fluorinated α-Al2O3(0001), with 15.3 bridging F per nm², then modified (O replaced by 2 F: 0.7 per nm²), recoil ejection of AlF from the surface, Al at z_top − 3.50 Å (z_top = highest atom), AlF kicked as one unit along the outward normal with its shared ligands, bonded to the surface via 2 Al-O, 3 Al-F and 1 F-Al, A = 1.37 nm², T = 0 K, 13.75 eV recoil, single trajectory, fragment = kicked atoms + ligands that went with them − any that came off | r2SCAN molecular dynamics (remark: may be off, as the trajectory didn't conserve energy well) | decelerating force on the departing fragment at 7.26 fs 8.76 eV/Å | decelerating force on the departing fragment at 15.51 fs 5.58 eV/Å | decelerating force on the departing fragment at 25.51 fs 3.44 eV/Å | decelerating force on the departing fragment at 38.58 fs 3.04 eV/Å | decelerating force on the departing fragment at 52.34 fs 0.12 eV/Å | decelerating force on the departing fragment at 67.35 fs -0.72 eV/Å